Calculated properties

Calculations on HgAu2I4 (mercury gold iodide) (#21) with r²SCAN+rVV10 yield a net magnetization of 0.00 Bohr magnetons per atom.

With HSE, we obtain for BiClO2Sr (#107) a net magnetization of 0.00 Bohr magnetons per atom.

Calculations on KNi4As2 (potassium nickel arsenide) (#166) with r²SCAN yield a net magnetization of 0.00 Bohr magnetons per atom.

With r²SCAN+rVV10, we obtain for KSn4(PO4)3 (F-43c) a net magnetization of 0.00 Bohr magnetons per atom.

With r²SCAN+rVV10, we obtain for Cs4PbO3 (cesium lead oxide) (#4) a net magnetization of 0.00 Bohr magnetons per atom.

Calculations on ScNbOs2 intermetallic (#225) with r²SCAN yield a net magnetization of 0.00 Bohr magnetons per atom.

With r²SCAN+rVV10, we obtain for CuTe2 (C2/m) a net magnetization of 0.00 Bohr magnetons per atom.

With GGA-PBEsol, we obtain for K2AgBi intermetallic (#63) a net magnetization of 0.00 Bohr magnetons per atom.

Calculations on strontium chlorite (#38) with r²SCAN yield a net magnetization of 0.00 Bohr magnetons per atom.

With r²SCAN+rVV10, we obtain for Br4ClCs (#62) a net magnetization of 0.00 Bohr magnetons per atom.

With r²SCAN, we obtain for Co2MnO6 (cobalt manganese oxide) (#12) a net magnetization of 0.00 Bohr magnetons per atom.

Calculations on KZnVO4 (potassium zinc vanadium oxide) (#9) with r²SCAN yield a net magnetization of 0.00 Bohr magnetons per atom.

Calculations on BiCu2SbSe4 (#31) with r²SCAN yield a net magnetization of 0.00 Bohr magnetons per atom.

With r²SCAN+rVV10, we obtain for CaISbSe2 (#12) a net magnetization of 0.00 Bohr magnetons per atom.

With r²SCAN+rVV10, we obtain for F3H2NSi (#20) a net magnetization of 0.00 Bohr magnetons per atom.

With r²SCAN+D4, we obtain for TaTe3 (tantalum telluride) (#11) a net magnetization of 0.00 Bohr magnetons per atom.